Computed values

- a free-standing (001) film of 6 cation layers cut from polar orthorhombic (Pca21) ZrO2, polar axis c, 1×2 cell, with 2 × (OH⁻ added on the positive face and H⁺ added on the negative face), doped with 2 Lu for Zr and 1 O vacancy per 53 Å² cell, dopants in the middle layers: r2SCAN on r2SCAN+rVV10 geometries (remark: not checked against measurements; the doped film is only metastable; includes a rearrangement of a face) solution energy (taking up bixbyite Lu2O3 and giving off monoclinic ZrO2) -0.056 eV per Lu